VSbF₅ in C2/c, no. 15 / r2SCAN+U / nearest-neighbour bond length d(Sb–F): 2.00 angstrom / nearest-neighbour bond length d(V–F): 2.04 angstrom